Within r2SCAN+U+rVV10, Cr3K4Cl10 in I4/mmm is found to have an average volume per atom of 25 Å³ per atom.

PaAuCsTe3 in Cmcm was studied in r2SCAN+rVV10, where its average volume per atom equals 36 Å³ per atom.

Within DFT (r2SCAN), K3Y2HfS6 in C2/m is found to have an average volume per atom of 24 Å³ per atom.

Pa2LiKS6 in R3 was studied in r2SCAN+rVV10, where its average volume per atom equals 26 Å³ per atom.

RbHg2InTe4 in I222 was studied in r2SCAN+rVV10, where its average volume per atom equals 38 Å³ per atom.

Zr4C3Sb in P63/mmc was studied in DFT (r2SCAN), where its average volume per atom equals 15 Å³ per atom.

Within DFT (r2SCAN), ScYAsSe in R3m is found to have an average volume per atom of 23 Å³ per atom.

h-ScFeO3 was studied in r2SCAN+U, where its average volume per atom equals 11 Å³ per atom.